First-principles data

According to r²SCAN, SrMoO6Se in P-1 has a pressure coefficient of the band gap dE_g/dP of -6.5 meV/GPa, a theoretical band gap volume deformation potential of 0.33 eV, a theoretical volume deformation potential of the minimum direct band gap of 0.60 eV and a modulus of hydrostatic compression of 51.8 GPa.